First-principles data

Formula; Space group; System; Theory; Result
orthorhombic CaLaFe2O6; Pmn2_1; -; r2SCAN+U; magnetization M 0.90 μB per atom
GaSb0.978N0.022; F-43m; substitutionally disordered alloy; HSE; theoretical electronic band gap 0.50 eV